With ωB97M-V//ωB97X-D3(BJ), we obtain for gaseous VCl3I (name: trichloroiodovanadium) a V 3d contribution to the orbital from which the electron is removed in vertical ionisation of 68 %, a Cl 3p contribution to the orbital from which the electron is removed in vertical ionisation of 20 %, an I 5p contribution to the orbital from which the electron is removed in vertical ionisation of 10 % and a √⟨r²⟩ of the orbital emptied upon vertical ionization of 1.5 Å.